Calculated properties

Compound, Method, Minimum distance across the interface d_min [Å], Interface dipole [eV]
tetragonal NbRu(111) grown on trigonal CaZn2As2(10-11), r2SCAN+rVV10, 2.58, 0.91
orthorhombic Ag3Sn(001) grown on trigonal BaSb2O6(11-20), r2SCAN+rVV10, 1.99, -0.97
Pm-3m NbIr3(100) on I4/mcm SrS2(001), r2SCAN+rVV10, 2.33, 0.11
tetragonal Ta2Ni(101) grown on orthorhombic Cu2HgSiS4(010), r2SCAN+rVV10, 2.20, -0.82